DFT results

When a substitutional gold impurity at the silicon site in 3C-carborundum (F-43m) (3C polytype, charge 0, spin 3/2, about Td symmetry, nucleus: Si with 4 C at 1.88 to 1.89 Å, 5.34 Å from the atom with the most spin, mean of 12 alike) is calculated with DFT-HSE06 (remark: the isotropic part lacks core polarization), the A_iso(²⁹Si) is 0.67 MHz and the anisotropic part b of the silicon-29 hyperfine interaction (where A∥ = a + 2b) is -0.12 MHz. When a pair made of nickel in an interstitial position and a zinc substitutional in Si (elemental silicon) (charge -1, spin 1/2, about Cs symmetry, nucleus: Si with 1 Ni at 2.32 Å, 3 Si at 2.33 to 2.36 Å and 1 Zn at 2.52 Å, 2.32 Å from the atom with the most spin, mean of 2 alike) is calculated with PBEsol on HSE06 geometries (remark: the isotropic part lacks core polarization), the A_iso(²⁹Si) is -28.1 MHz and the anisotropic part b of the silicon-29 hyperfine interaction (where A∥ = a + 2b) is -13.8 MHz.